Within DFT (PBEsol), ScAlTaNbO8 (P2) is found to have an energy of mixing from Sc2TaNbO8 and Al2TaNbO8 in the P2 structure of 18.64 meV/atom.